First-principles data

* bare RuAl(110), surface Ru atom (bonded to 2 H, 6 Al and 4 Ru; 0.1 Å above the adsorbate-free surface's top heavy atom) beside reacted CoCp2 (split into C10H8Co (on Ru) and 2 × H (on Ru)), coverage 1.00 per nm²: PBEsol ΔSCF on r2SCAN+rVV10 geometries (remark: its lab check passed, but had no case like this; other products may be lower) Ru 3d5/2 binding energy shift relative to the substrate peak 0.15 eV